First-principles data

| Compound | Space group | Case | Method | Greatest distance moved by any host atom [Å] |
|---|---|---|---|---|
| rhombohedral BiFeO3 | - | neutral oxygen self-interstitial, simulation box of 30 atoms | DFT (PBE) | 0.870 |
| monoclinic YNbO4 | P2_1 | neutral interstitial copper atom, simulation box of 24 atoms | DFT (PBE) | 0.315 |
| trigonal MoVS2Se2 | P3m1 | neutral interstitial hydrogen atom, simulation box of 24 atoms | PBE+D3(BJ) | 0.046 |
| β-BiI | - | neutral bismuth self-interstitial, simulation box of 24 atoms | PBE+D3(BJ) | 1.465 |
| trigonal SrSnMoO6 | P312 | neutral strontium self-interstitial, simulation box of 27 atoms | DFT (PBEsol) | 0.327 |
| sinoite (Si2N2O) | - | neutral silicon self-interstitial, simulation box of 40 atoms | DFT (PBEsol) | 0.598 |
| monoclinic Pb7S2Te5 | C2/m | neutral interstitial lithium atom, simulation box of 42 atoms | DFT (PBEsol) | 0.263 |
| cubic Ge3N4 | I-43d | neutral interstitial fluorine atom, simulation box of 28 atoms | DFT (PBEsol) | 0.249 |